otherwise H-covered Si(001)-2×1, reaction PH2* + H* → PH* + H2(g) (elimination from an adsorbed fragment; the group's H leaves with the other site's H) at the two atoms of one dimer (Ge-PH2 and Ge-H), 2.36 nm² cell by transition-state theory on RPBE//r²SCAN+rVV10 (remark: not checked against measurements; a spin crossing wasn't calculated) -> log10 of the rate constant of crossing the barrier in s⁻¹ (400 °C) 0.1, log10 of the rate constant of crossing the barrier in s⁻¹ (600 °C) 3.4, log10 of the rate constant of crossing the barrier in s⁻¹ (800 °C) 5.4, log10 of the rate constant of crossing the barrier in s⁻¹ (1000 °C) 6.8
gas-phase ion-pair formation e⁻ + BMe2(O2CH) → BMe(O2CH)⁺ + CH3⁻ + e⁻ by B2GP-PLYP-D3(BJ)//ωB97X-D3(BJ) (remark: not checked against measurements) -> thermochemical threshold energy at 0 K 10.55 eV